ilmenite-type ZnGeO3 (R-3); r2SCAN meta-GGA; computed min. direct gap 3.36 eV
titanium silver oxide Ti2Ag2O (P-3m1), (0001) facet; r2SCAN meta-GGA; γ_surf 1.02 J m-2
YFeO3 (P63/mmc); r²SCAN+U; total magnetic moment per atom 0.00 μB/atom
PrNiH3 (Cmcm), (010) surface; r2SCAN meta-GGA; work function 2.67 eV
Gd-Co-In compound GdCoIn5 (P4/mmm); r2SCAN meta-GGA; mass per unit volume 8.45 g/cm^3; energy above the lowest-energy combination of other phases 2 meV/atom; cohesive energy of the solid 3.27 eV/atom; total DOS at the Fermi energy 0.33 per eV per atom
sodium lutetium oxide NaLuO2 (R-3m); DD-r²SCANH with spin-orbit coupling; DD-r2SCANH minimum direct gap minus fundamental gap 0.00 eV
cubic (3C) BN layer with a thickness of 20 µm and a doping density of 2.5 × 10¹⁵ cm⁻³; PBE bands corrected to HSE06 with PBE electron-phonon scattering, in energy-diffusion and device equations; VBD 6370 V
ClOTl (Pmmn); HSE06 hybrid DFT; computed energy gap 1.87 eV
radium cobalt scandium oxide Ra3CoScO6 (Cmcm); r2SCAN meta-GGA; formation energy -2.60 eV/atom
rubidium yttrium fluoride RbY2F7 (Cmmm); r2SCAN meta-GGA; formation energy -4.19 eV/atom
solid solution of 50 mol% GaSb in GaAs, Zn-doped at a level of 10^17.5 cm⁻³, after growth at 550 °C with anion share 0.3; HSE (33% exact exchange) defect energies with PBEsol corrections in mass action (remark: an upper limit); log₁₀ of the concentration of compensating charges in cm⁻³ 12
Bi7CdCl11O6 (P-1); r2SCAN meta-GGA; volume per atom 22.3 Å³ per atom